Formula, Theory, Remark, Result
"O2 on Pd(111), bare", the mean of r2SCAN and BEEF-vdW, -, O2 dissociation barrier 0.00 eV; O2 adsorption energy (dissociative) -2.33 eV; work function prior to adsorption of O2 5.37 eV
"substitutional Ga on Si site 1 of plane 3, with 4 Si nearest neighbors, in sample 3 of an amorphous Zr0.50Si0.50 contact to Si", "PET-MAD (a learned potential, unrelaxed)", -, energy of segregation from the bulk -0.00108 eV
atom of arsenic moving along Si(III)-O-Si(IV) bridge 6 (bridging angle 131°) at the model A interface between (110)-oriented silicon and SiO2, "r2SCAN (VASP, relaxed, arrangements: 3, test path: True)", -, site energy difference (final site minus initial site) 0.282 eV; E_m 0.747 eV
Si hopping along O-Si⁴⁺-NH(for O) at a rough Si(001)/SiO2 interface (around 1: Si-O-Si 115° and 132°) at +3.9% strain, "HSE06 (CP2K, on relaxed structures, auxiliary basis: admm-tz2p)", -, formation energy E_f relative to the atom in bulk crystalline Si 3.51 eV; site energy difference (final site minus initial site) 1.37 eV
oxygen on a monolayer of Ni on Cu on Ni(111) at +4.8% strain, "r2SCAN (our DFT code, free layers: 2, k points: 12, layers: 4)", may be unconverged, ΔΦ at 1/4 ML 0.81 eV
"C for Si in plane 4 (site 1, with 4 Si as neighbours) at a contact of amorphous Ti0.50Si0.50 on Si, wide sample 5", "a tunnelling model on r2SCAN (VASP, relaxed, cutoff ev: 450)", -, log10(ρc [Ω·cm²]) -9.13
"Ge hopping along Si¹⁺-O-Sn(for Si⁴⁺) at a Si(110)/SiO2 interface, model D (across 16: Si-O-Si 140°)", PET-MAD (a learned potential), -, formation energy E_f relative to the atom in bulk crystalline Si 3.17 eV; site energy difference (final site minus initial site) 0.148 eV
"Si hopping along O-Ge(for Si⁴⁺)-O at a Si(110)/SiO2 interface, model B (around 20: Si-O-Si 138° and 142°)", PET-MAD (a learned potential), -, formation energy E_f relative to the atom in bulk crystalline Si 3.84 eV; site energy difference (final site minus initial site) -1.03 eV
"boron diffusing by the O-Si⁴⁺-O route where SiO2 meets the Si(111) substrate (interface model A, around site 5, Si-O-Si bridging angles 124° and 117°)", PET-MAD (a learned potential), -, formation energy E_f relative to the atom in bulk crystalline Si 2.29 eV; site energy difference (final site minus initial site) 0.741 eV
"Be hopping along O-Si⁴⁺-O at a Si(001)/SiO2 interface, model B (around 9: Si-O-Si 137° and 151°) at +5.0% strain", HSE, -, site energy difference (final site minus initial site) -0.743 eV; E_m 1.47 eV
oxygen on a monolayer of Al on Mg on Al(111) at +8% strain, PET-MAD (a learned potential), -, adsorption energy E_ads of O at 1/4 monolayer -5.30 eV; differential E_ad of O (θ from 1/4 to 1/2 ML) -5.74 eV; differential adsorption energy of oxygen on going from 1/2 to 1 monolayer -6.43 eV; perpendicular stretch frequency ν_⊥ of O adatoms at 1/4 ML 287 1/cm
"Ga hopping along O-Sc(for Si⁴⁺)-O at a Si(110)/SiO2 interface, model C (around 1: Si-O-Si 123° and 144°)", PET-MAD (a learned potential), -, site energy difference (final site minus initial site) 0.223 eV; E_m 0.358 eV
"interstitial As in the amorphous film of an a-Ti0.50Si0.50/Si contact (site 3, 2 Ti and 6 Si neighbors, sample 6)", r²SCAN, -, ΔV (doped − undoped) 16.7 Å³; post-dopant-removal residual energy 0.00078 eV; magnitude of the volume change remaining once the dopant is removed 0.065 Å³
"Sb for Si in plane 5 (site 3, with 4 Si as neighbours) at a contact of amorphous Ni0.50Si0.50 on Si, sample 4", HSE06 + SOC, -, energy of segregation from the bulk -0.606 eV; Φ_Bn shift -1.47 eV
"S hopping along O-Si⁴⁺-O at a Si(001)/SiO2 interface, model B (around 21: Si-O-Si 150° and 141°) at +5.0% strain", PET-MAD (a learned potential), -, site energy difference (final site minus initial site) -0.551 eV; E_m 1.35 eV
a (10-15) grain boundary in Ru with O in hole 1, "LDA (Quantum ESPRESSO, on a learned potential's structure)", -, E_seg per defect -2.28 eV; grain boundary excess energy 0.986 J/m^2
oxygen on Hf(0001) at +2.4% strain, the mean of r2SCAN and BEEF-vdW, -, adsorption energy E_ads of O at 1/4 monolayer -6.30 eV; differential E_ad of O (θ from 1/4 to 1/2 ML) -6.14 eV; differential adsorption energy of oxygen on going from 1/2 to 1 monolayer -5.41 eV; ΔΦ at 1/4 ML -0.29 eV; perpendicular stretch frequency ν_⊥ of O adatoms at 1/4 ML 426 1/cm; swap energy of the two topmost layers of the oxygen-covered surface 0.00 eV per atom
sample 14 of silicon contacted by amorphous Ti0.50Si0.50 with the Si atom at site 3 of plane 2 (adjacent to 2 Ti and 4 Si) replaced by Sb, "PET-MAD (a learned potential, unrelaxed)", -, energy of segregation from the bulk -0.639 eV
(20-23) grain boundary in Ru with S in hole 1 and C in hole 3 and S for its roomy atom and its tight atom taken out, "LDA (CP2K, unrelaxed, minimal basis)", -, specific grain boundary resistance 0.642 fΩ m²
"As diffusion along Si³⁺–O–Ge (Ge on a Si⁴⁺ site) at the Si(001)/SiO2 interface (model B, across bridge 10, Si–O–Si bond angle 138°)", "HSE06 (CP2K, on a learned potential's structure, spin orbit: False)", -, site energy difference (final site minus initial site) -0.974 eV; E_m 0.222 eV
"gallium diffusing via Si⁰–Si³⁺–O at the SiO2/Si(111) interface (model A, entry 3, Si–Si bond length 2.34 Å, Si–O–Si bond angle 124°)", PET-MAD (a learned potential), -, site energy difference (final site minus initial site) 1.27 eV; E_m 1.32 eV
"In for Si in plane 3 (site 4, with 1 Ti and 4 Si as neighbours) at a contact of amorphous Ti0.50Si0.50 on Si, sample 5", "r2SCAN (VASP, relaxed, spin orbit: False)", -, energy of segregation from the bulk -1.41 eV; Φ_Bn shift 0.194 eV; ΔV (doped − undoped) 9.64 Å³
"oxygen diffusing via Si⁰–Si³⁺–O at the SiO2/Si(111) interface (model E, entry 33, Si–Si bond length 2.43 Å, Si–O–Si bond angle 131°)", HSE, -, formation energy E_f relative to the atom in bulk crystalline Si -2.01 eV; site energy difference (final site minus initial site) 6.56 eV; E_m 7.20 eV
Σ13(320) iridium grain boundary with chlorine replacing the host atom at the large-volume site, r²SCAN, -, E_seg per defect -3.27 eV; GB expansion e_GB 1.21 angstrom